Calculated properties

v2-sregTM gives a (010)-oriented surface of Co1 Cr1 P2 (Pmc21) (11.5 Å slab) a theoretical bandgap energy of 0.00 eV.
HISS gives a (010)-oriented surface of Cl1 H1 K2 O1 (P21/m) (8.3 Å slab) a theoretical bandgap energy of 5.66 eV.